Calculated properties

rev-vdW-DF2 run on an adlayer of CoCp on Si-terminated CoSi2(111), 1.12 nm² cell (remark: not checked against measurements) finished: mean formation energy per adsorbate (0.9 per nm², against Co(s), CH4(g) and H2(g)) = 4.06 eV, mean formation energy per adsorbate (1.8 per nm², against Co(s), CH4(g) and H2(g)) = 4.21 eV, mean formation energy per adsorbate (2.7 per nm², against Co(s), CH4(g) and H2(g)) = 4.32 eV, mean formation energy per adsorbate (3.6 per nm², against Co(s), CH4(g) and H2(g)) = 4.96 eV
optB88-vdW//rev-vdW-DF2 run on atomic P adsorbed on Ru/Si-terminated RuSi(110) (CsCl structure), A = 0.97 nm² (remark: not checked against measurements) finished: mean formation energy per adsorbate (1.0 per nm², against PH3(g) and H2(g)) = -0.76 eV, mean formation energy per adsorbate (4.1 per nm², against PH3(g) and H2(g)) = -0.76 eV, mean formation energy per adsorbate (6.2 per nm², against PH3(g) and H2(g)) = -0.73 eV, mean formation energy per adsorbate (8.2 per nm², against PH3(g) and H2(g)) = -0.67 eV, mean formation energy per adsorbate (10.3 per nm², against PH3(g) and H2(g)) = -0.62 eV, mean formation energy per adsorbate (14.4 per nm², against PH3(g) and H2(g)) = -0.44 eV